Simulation summary

* B2 TiPt (Pm-3m): r2SCAN+rVV10 density of states N(E) averaged over approximately EF ± 0.2 eV 1.265 states/eV per atom, average vF 4.227 10⁵ m/s
* Hf3ZrC2 (Pm, no. 6), +1% uniaxial strain along [010]: DFT-PBEsol density of states N(E) averaged over approximately EF ± 0.2 eV 0.532 states/eV per atom, strain energy per atom 1.222 meV/atom, uniaxial tensile stress (negative in compression) 2.536 GPa
* HfTiBr6 (Fm-3m, no. 225): DFT (LDA) (remark: not the ground state) density of states N(E) averaged over approximately EF ± 0.2 eV 0.668 states/eV per atom, spin polarisation in the vicinity of the Fermi level 77.00 %, largest local spin magnetic moment μ_spin 1.238 μ_B
* Ta4IrCu3 (Pmmm, no. 47): DFT-r2SCAN density of states N(E) averaged over approximately EF ± 0.2 eV 0.736 states/eV per atom
* AgSO4 (silver(II) sulphate) (I-4, no. 82): r2SCAN+SOC (remark: doubtful: a missing or small moment may come from starting with too little spin, or none) density of states N(E) averaged over approximately EF ± 0.2 eV 0.613 states/eV per atom
* Ti4CuAl (P4/mmm, no. 123), +1.5% biaxial strain in the (110) plane: LAK density of states N(E) averaged over approximately EF ± 0.2 eV 0.783 states/eV per atom
* MoNi7 (P-6m2), +0.5% biaxial strain in the (0001) plane: MVS density of states N(E) averaged over approximately EF ± 0.2 eV 1.082 states/eV per atom
* L10 AuCu (P4/mmm, no. 123), -3% biaxial strain in the (100) plane: DFT (LDA) density of states N(E) averaged over approximately EF ± 0.2 eV 0.277 states/eV per atom, average vF 11.37 10⁵ m/s
* Hf3Ge2 (P4/mbm, no. 127), -3.6% biaxial strain in the (001) plane: DFT-HSE06 density of states N(E) averaged over approximately EF ± 0.2 eV 0.468 states/eV per atom, strain energy per atom 50.20 meV/atom, average in-plane stress (σxx + σyy)/2 (tensile > 0) -12.25 GPa
* Fe6GaTl (P4/mmm, no. 123): LDA (VWN) density of states N(E) averaged over approximately EF ± 0.2 eV 0.489 states/eV per atom, spin polarisation in the vicinity of the Fermi level -53.74 %, largest local spin magnetic moment μ_spin 2.448 μ_B
* Au5Zn3 (P4/mmm), +1.5% biaxial strain in the (001) plane: DFT-HSE06 density of states N(E) averaged over approximately EF ± 0.2 eV 0.198 states/eV per atom
* RbHgBr3 (Pm-3m, no. 221): DFT-PBEsol density of states N(E) averaged over approximately EF ± 0.2 eV 0.174 states/eV per atom